r²SCAN predicts that HfAu₄In (space group C2/m) has an In 5p PDOS per atom integrated over occupied states of 2.4 and an indium 5p band centre (filled states only, Fermi level at zero) of -4.26 eV.
r²SCAN+rVV10 gives Ba6N3IBr2 (space group P-3m1) a Ba 5p PDOS per atom integrated over occupied states of 6.0, a barium 5p band centre (filled states only, valence band top at zero) of -12.66 eV, a N 2p PDOS per atom integrated over occupied states of 4.8, a nitrogen 2p band centre (filled states only, valence band top at zero) of -0.51 eV, an I 5p PDOS per atom integrated over occupied states of 5.7 and an iodine 5p band centre (filled states only, valence band top at zero) of -3.34 eV.
r²SCAN+rVV10 predicts that Ba₂YGeS₅ (space group Cmc2₁) has a Ba 5p PDOS per atom integrated over occupied states of 6.0, a barium 5p band centre (filled states only, Fermi level at zero) of -13.53 eV, an Y 4d PDOS per atom integrated over occupied states of 1.7, a Ge 4s PDOS per atom integrated over occupied states of 1.5, a germanium 4s band centre (filled states only, Fermi level at zero) of -9.27 eV and a Ge 4p PDOS per atom integrated over occupied states of 2.2.
r²SCAN predicts that ZrZn₇ (space group P4/mmm) has a Zr 4d PDOS per atom integrated over occupied states of 4.2, a zirconium 4d band centre (filled states only, Fermi level at zero) of -2.14 eV, a Zn 3d PDOS per atom integrated over occupied states of 10 and a zinc 3d band centre (filled states only, Fermi level at zero) of -7.94 eV.
r²SCAN+rVV10 predicts that Cs₂InAcBr₆ (space group P2₁/c) has a Cs 5p PDOS per atom integrated over occupied states of 6.0, a cesium 5p band centre (filled states only, valence band top at zero) of -7.70 eV, an In 5s PDOS per atom integrated over occupied states of 1.9, an indium 5s band centre (filled states only, valence band top at zero) of -2.24 eV, an In 5p PDOS per atom integrated over occupied states of 0.9 and an Ac 6d PDOS per atom integrated over occupied states of 1.7.
r²SCAN+U gives BiMgCo3O8 (space group R-3m) a Bi 6s PDOS per atom integrated over occupied states of 1.3, a bismuth 6s band centre (filled states only, valence band top at zero) of -9.67 eV, a Bi 6p PDOS per atom integrated over occupied states of 1.0, a bismuth 6p band centre (filled states only, valence band top at zero) of -5.67 eV, a Co 3d PDOS per atom integrated over occupied states of 7.2 and a cobalt 3d band centre (filled states only, valence band top at zero) of -2.39 eV.
r²SCAN gives Zr₄TiCu (space group P4/mmm) a Zr 4d PDOS per atom integrated over occupied states of 3.2, a zirconium 4d band centre (filled states only, Fermi level at zero) of -1.46 eV, a Ti 3d PDOS per atom integrated over occupied states of 2.8, a titanium 3d band centre (filled states only, Fermi level at zero) of -1.12 eV, a Cu 3d PDOS per atom integrated over occupied states of 9.7 and a copper 3d band centre (filled states only, Fermi level at zero) of -3.44 eV.
r²SCAN predicts that MgCo₂Ga (space group P4/mmm) has a Co 3d PDOS per atom integrated over occupied states of 8.0, a cobalt 3d band centre (filled states only, Fermi level at zero) of -1.70 eV, a Ga 4s PDOS per atom integrated over occupied states of 1.2, a gallium 4s band centre (filled states only, Fermi level at zero) of -7.11 eV, a Ga 4p PDOS per atom integrated over occupied states of 2.7 and a gallium 4p band centre (filled states only, Fermi level at zero) of -3.74 eV.
r²SCAN gives La3AlGe3 (space group Imm2) a La 5d PDOS per atom integrated over occupied states of 2.2, a lanthanum 5d band centre (filled states only, Fermi level at zero) of -1.86 eV, a La 4f PDOS per atom integrated over occupied states of 0.1, a lanthanum 4f band centre (filled states only, Fermi level at zero) of -1.62 eV, an Al 3p PDOS per atom integrated over occupied states of 2.0 and an aluminum 3p band centre (filled states only, Fermi level at zero) of -3.16 eV.
r²SCAN+U gives RbBaUI₆ (space group P-31c) a Rb 4p PDOS per atom integrated over occupied states of 6.0, a rubidium 4p band centre (filled states only, valence band top at zero) of -11.25 eV, a Ba 5p PDOS per atom integrated over occupied states of 6.0, a barium 5p band centre (filled states only, valence band top at zero) of -13.53 eV, a U 6d PDOS per atom integrated over occupied states of 1.8 and a U 5f PDOS per atom integrated over occupied states of 3.2.
r²SCAN gives Tl₂PbOsO₆ (space group R-3) a Pb 6p PDOS per atom integrated over occupied states of 0.9, a lead 6p band centre (filled states only, valence band top at zero) of -4.45 eV, an Os 5d PDOS per atom integrated over occupied states of 4.7, an osmium 5d band centre (filled states only, valence band top at zero) of -6.12 eV, an O 2p PDOS per atom integrated over occupied states of 4.8 and an oxygen 2p band centre (filled states only, valence band top at zero) of -3.26 eV.
r²SCAN predicts that CsLaP₄O₁₂ (space group P2₁) has a P 3p PDOS per atom integrated over occupied states of 1.1, a phosphorus 3p band centre (filled states only, valence band top at zero) of -5.41 eV, an O 2p PDOS per atom integrated over occupied states of 5.0 and an oxygen 2p band centre (filled states only, valence band top at zero) of -2.60 eV.
r²SCAN gives ScMn₂Pd₈ (space group C2/m) a Sc 3d PDOS per atom integrated over occupied states of 1.6, a scandium 3d band centre (filled states only, Fermi level at zero) of -2.86 eV, a Mn 3d PDOS per atom integrated over occupied states of 5.4, a manganese 3d band centre (filled states only, Fermi level at zero) of -3.31 eV, a Pd 4d PDOS per atom integrated over occupied states of 9.4 and a palladium 4d band centre (filled states only, Fermi level at zero) of -2.86 eV.
r²SCAN+rVV10 predicts that Ba₂AgAs₃ (space group Fmmm) has an As 4p PDOS per atom integrated over occupied states of 4.1 and an arsenic 4p band centre (filled states only, Fermi level at zero) of -2.69 eV.
r²SCAN+rVV10 predicts that BaTm2Te4 (space group Pnma) has a Ba 5p PDOS per atom integrated over occupied states of 6.0, a barium 5p band centre (filled states only, valence band top at zero) of -13.35 eV, a Tm 5d PDOS per atom integrated over occupied states of 1.9, a Te 5s PDOS per atom integrated over occupied states of 1.7, a tellurium 5s band centre (filled states only, valence band top at zero) of -10.48 eV and a Te 5p PDOS per atom integrated over occupied states of 4.8.
r²SCAN gives Ti₃Ni₂Ru (space group P4/mmm) a Ti 3d PDOS per atom integrated over occupied states of 2.9, a titanium 3d band centre (filled states only, Fermi level at zero) of -2.39 eV, a Ni 3d PDOS per atom integrated over occupied states of 8.8, a nickel 3d band centre (filled states only, Fermi level at zero) of -2.53 eV, a Ru 4d PDOS per atom integrated over occupied states of 7.4 and a ruthenium 4d band centre (filled states only, Fermi level at zero) of -3.14 eV.
r²SCAN predicts that bismuth cuprate (space group P4/ncc) has an O 2p PDOS per atom integrated over occupied states of 5.0 and an oxygen 2p band centre (filled states only, valence band top at zero) of -3.45 eV.
r²SCAN+U gives Ni₃O₂(BO₃) (space group Pbam) a Ni 3d PDOS per atom integrated over occupied states of 8.2, a nickel 3d band centre (filled states only, Fermi level at zero) of -3.21 eV, a B 2p PDOS per atom integrated over occupied states of 1.0, a boron 2p band centre (filled states only, Fermi level at zero) of -5.76 eV, an O 2p PDOS per atom integrated over occupied states of 5.1 and an oxygen 2p band centre (filled states only, Fermi level at zero) of -4.01 eV.
r²SCAN+U predicts that MnTi₃Sb₂(PO₄)₆ (space group P1) has a Sb 5p PDOS per atom integrated over occupied states of 1.3, an antimony 5p band centre (filled states only, valence band top at zero) of -6.56 eV, a P 3p PDOS per atom integrated over occupied states of 1.0, a phosphorus 3p band centre (filled states only, valence band top at zero) of -7.55 eV, an O 2p PDOS per atom integrated over occupied states of 4.9 and an oxygen 2p band centre (filled states only, valence band top at zero) of -5.47 eV.
r²SCAN gives Ca2Pt3InGa4 (space group P-4m2) a Ga 4s PDOS per atom integrated over occupied states of 1.2, a gallium 4s band centre (filled states only, Fermi level at zero) of -6.77 eV, a Ga 4p PDOS per atom integrated over occupied states of 2.4 and a gallium 4p band centre (filled states only, Fermi level at zero) of -3.35 eV.
r²SCAN+rVV10 gives NaScIn₂Br₆ (space group R3) a Sc 3d PDOS per atom integrated over occupied states of 1.5, an In 5s PDOS per atom integrated over occupied states of 2.0, an indium 5s band centre (filled states only, valence band top at zero) of -2.13 eV, an In 5p PDOS per atom integrated over occupied states of 0.8, a Br 4p PDOS per atom integrated over occupied states of 5.4 and a bromine 4p band centre (filled states only, valence band top at zero) of -2.22 eV.
r²SCAN+rVV10 gives Ga₂Te₂BrCl (space group Cm) a Ga 4s PDOS per atom integrated over occupied states of 1.1, a gallium 4s band centre (filled states only, valence band top at zero) of -6.60 eV, a Ga 4p PDOS per atom integrated over occupied states of 1.7, a Te 5s PDOS per atom integrated over occupied states of 1.7, a tellurium 5s band centre (filled states only, valence band top at zero) of -10.25 eV and a Te 5p PDOS per atom integrated over occupied states of 4.1.
r²SCAN predicts that Y₃Rh₈Sn (space group R3m) has an Y 4d PDOS per atom integrated over occupied states of 2.1, an yttrium 4d band centre (filled states only, Fermi level at zero) of -2.47 eV, a Rh 4d PDOS per atom integrated over occupied states of 8.3, a rhodium 4d band centre (filled states only, Fermi level at zero) of -2.46 eV, a Sn 5s PDOS per atom integrated over occupied states of 1.4 and a tin 5s band centre (filled states only, Fermi level at zero) of -7.59 eV.
r²SCAN predicts that Sr2InGa3 (space group Cm) has an In 5s PDOS per atom integrated over occupied states of 1.2, an indium 5s band centre (filled states only, Fermi level at zero) of -6.04 eV, an In 5p PDOS per atom integrated over occupied states of 2.4, an indium 5p band centre (filled states only, Fermi level at zero) of -2.69 eV, a Ga 4s PDOS per atom integrated over occupied states of 1.2 and a gallium 4s band centre (filled states only, Fermi level at zero) of -6.55 eV.
r²SCAN+rVV10 predicts that TlBiSiS₄ (space group P2₁/c) has a Tl 6s PDOS per atom integrated over occupied states of 1.9, a thallium 6s band centre (filled states only, valence band top at zero) of -3.64 eV, a Tl 6p PDOS per atom integrated over occupied states of 0.8, a Bi 6s PDOS per atom integrated over occupied states of 2.0, a bismuth 6s band centre (filled states only, valence band top at zero) of -9.57 eV and a Bi 6p PDOS per atom integrated over occupied states of 2.1.
r²SCAN predicts that YAgGa₂ (space group Cmcm) has an Y 4d PDOS per atom integrated over occupied states of 2.1, an yttrium 4d band centre (filled states only, Fermi level at zero) of -2.47 eV, an Ag 4d PDOS per atom integrated over occupied states of 9.7, a silver 4d band centre (filled states only, Fermi level at zero) of -5.58 eV, a Ga 4s PDOS per atom integrated over occupied states of 1.1 and a gallium 4s band centre (filled states only, Fermi level at zero) of -6.86 eV.
r²SCAN predicts that Ta₂CoAs (space group Amm2) has an As 4p PDOS per atom integrated over occupied states of 3.7 and an arsenic 4p band centre (filled states only, Fermi level at zero) of -5.43 eV.
r²SCAN predicts that HfZr₄N (space group C2/c) has a Hf 5d PDOS per atom integrated over occupied states of 2.9, a hafnium 5d band centre (filled states only, Fermi level at zero) of -1.27 eV, a Zr 4d PDOS per atom integrated over occupied states of 2.9, a zirconium 4d band centre (filled states only, Fermi level at zero) of -1.61 eV, a N 2p PDOS per atom integrated over occupied states of 4.1 and a nitrogen 2p band centre (filled states only, Fermi level at zero) of -4.73 eV.
r²SCAN predicts that Mg₂Ni₁₂P₇ (space group P-3) has a Ni 3d PDOS per atom integrated over occupied states of 8.8, a nickel 3d band centre (filled states only, Fermi level at zero) of -2.66 eV, a P 3p PDOS per atom integrated over occupied states of 4.0 and a phosphorus 3p band centre (filled states only, Fermi level at zero) of -5.54 eV.
r²SCAN gives Sr₃Pt₂Ga₉ (space group Immm) a Pt 5d PDOS per atom integrated over occupied states of 9.0, a platinum 5d band centre (filled states only, Fermi level at zero) of -3.60 eV, a Ga 4s PDOS per atom integrated over occupied states of 1.2, a gallium 4s band centre (filled states only, Fermi level at zero) of -6.43 eV, a Ga 4p PDOS per atom integrated over occupied states of 2.3 and a gallium 4p band centre (filled states only, Fermi level at zero) of -3.17 eV.
r²SCAN predicts that HfPd₅Si (space group P4/mmm) has a Hf 5d PDOS per atom integrated over occupied states of 2.7, a hafnium 5d band centre (filled states only, Fermi level at zero) of -3.88 eV, a Pd 4d PDOS per atom integrated over occupied states of 9.3, a palladium 4d band centre (filled states only, Fermi level at zero) of -4.06 eV, a Si 3p PDOS per atom integrated over occupied states of 2.8 and a silicon 3p band centre (filled states only, Fermi level at zero) of -4.67 eV.
r²SCAN gives ZrNiRhPt (space group Pmmm) a Zr 4d PDOS per atom integrated over occupied states of 3.0, a zirconium 4d band centre (filled states only, Fermi level at zero) of -3.28 eV, a Ni 3d PDOS per atom integrated over occupied states of 8.8, a nickel 3d band centre (filled states only, Fermi level at zero) of -1.79 eV, a Rh 4d PDOS per atom integrated over occupied states of 8.3 and a rhodium 4d band centre (filled states only, Fermi level at zero) of -2.70 eV.